First-principles data

## AlZn2Ca (R-3m, rhombohedral), on the lattice of CaCu2Al
DFT-r2SCAN results
calculated E_gap: 0.00 eV

## SiC2N4 (Pn-3m, cubic), at 2 GPa
HLE16 results
calculated E_gap: 4.87 eV

## SnGaSe (C2/m, monoclinic)
HISS results
calculated E_gap: 0.00 eV

## InZr4O2Se (P-6m2, hexagonal)
DFT-r2SCAN results
calculated E_gap: 0.00 eV

## Sn2AgP3 (Cc, monoclinic), on the lattice of AgSn2As3
optB88-vdW results
calculated E_gap: 0.00 eV

## Cs3AsS3 (R3m, rhombohedral)
DFT-r2SCAN results
calculated E_gap: 2.57 eV

## ordered Hf0.2Zr0.8Se2 (P-3m1, trigonal)
DFT-HSE06 results
calculated E_gap: 1.00 eV

## CuPO2 (I-42d, tetragonal), on the lattice of CuBO2
DFT (LDA) results
calculated E_gap: 0.00 eV